The (110) surface of intermetallic ZrRuFeSn [#216] (11.1 Å thick layer) was studied in vdW-DF-cx, where its electronic density of states near the Fermi level (within about 0.2 eV) equals 0.724 states/eV per atom, its spin polarisation near the Fermi level equals -49.40 % and its maximum local spin moment equals 1.969 Bohr magnetons.
Within BEEF-vdW, an In atom occupying a Ta lattice site (In_Ta) in C15 TaV2 (1 in every 8 substituted) is found to have a ΔE_sub of 1.10 eV.
A neutral missing Se atom (v_Se) in HgGa2Se2Te2 [#5] (35-atom supercell, referenced to the pure elements) was studied in DFT (r2SCAN), where its energy of formation equals 2.33 eV.
A neutral missing Cu atom (v_Cu) in potassium copper telluride (KCuTe) [#194] (periodic cell with 24 atoms) was studied in DFT (r2SCAN), where its average nearest-neighbor outward relaxation at the defect site equals -0.003 Å and its maximum host-atom displacement equals 0.095 Å.
Mn2Fe2Co [R-3m] was studied in DFT (r2SCAN) (remark: without LO-TO splitting), where its highest optical phonon frequency at Γ equals 301 cm⁻¹.
The (11-20) surface of ordered Hg0.25Zn0.75S0.75Se0.25 [#160] (9.8 Å thick layer) was studied in r2SCAN+SOC (remark: doubtful: it includes the strain energy of another functional's geometry), where its γ_surf equals 0.37 J/m².
ordered Cd0.5Zn0.5SnSb2 [#40] was studied in DFT (r2SCAN), where its crystal density equals 5.610 g/cc, its mean distance to the closest neighbouring atom equals 2.705 Å, its lattice constant a equals 9.079 Å, its lattice constant b equals 9.086 Å, its c-axis length equals 12.95 Å and its mean Cd–neighbor distance (4 nearest neighbors) equals 2.772 Å.
Within optB86b-vdW, the (101) surface of Ru2ZnAl3 [P4/mmm] (11.7 Å film) is found to have an electronic density of states near the Fermi level (within about 0.2 eV) of 0.349 states/eV per atom.
intermetallic Fe4Pt2Pd3 [#12] was studied in PBEsol+SOC, where its electronic density of states near the Fermi level (within about 0.2 eV) equals 0.798 states/eV per atom, its maximum local spin moment equals 3.017 Bohr magnetons and its maximum absolute site-resolved orbital moment m_orb equals 0.091 Bohr magnetons.
Se substituting for N in AgNCO [P21/m] (1 in 12) was studied in RS-DDH, where its calculated maximum bandgap in the neighbourhood of the Fermi energy equals 2.595 eV, its calculated energy gap between occupied and unoccupied states equals 2.386 eV, its total spin moment per cell equals 1 Bohr magnetons and its maximum local spin moment equals 0.207 Bohr magnetons.
A Ru atom occupying a Mg lattice site (Ru_Mg) in chalcopyrite magnesium silicon arsenide (1 in every 10 substituted) was studied in DFT (r2SCAN), where its total spin moment per cell equals 2 Bohr magnetons and its maximum local spin moment equals 1.176 Bohr magnetons.
A Te atom occupying an As lattice site (Te_As) in In6P3As2Sb [#1] (1 in every 6 substituted) was studied in DFT (r2SCAN), where its lattice constant a equals 6.119 Å, its lattice constant b equals 7.469 Å, its c-axis length equals 8.689 Å, its avg. dopant–NN distance (4 neighbors) equals 2.890 Å and its volumetric strain based on volume per atom equals 2.284 %.
NbPd8 [I4/mmm] was studied in DFT-PBEsol, where its volume equals 14.8 Å³/atom.
Mg2Cd4Se5Te [#156] was studied in PBE0, where its calculated maximum bandgap in the neighbourhood of the Fermi energy equals 1.813 eV and its calculated energy gap between occupied and unoccupied states equals 1.813 eV.
Within BEEF-vdW, HfAu2Al [P63/mmc] is found to have an electronic density of states near the Fermi level (within about 0.2 eV) of 0.455 states/eV per atom.
The (100) surface of rubidium sodium lanthanum fluoride (Rb2NaLaF6) [#87] (6.3 Å thick layer) was studied in hybrid DFT (HSE06), where its E_vac − E_VBM equals 8.52 eV.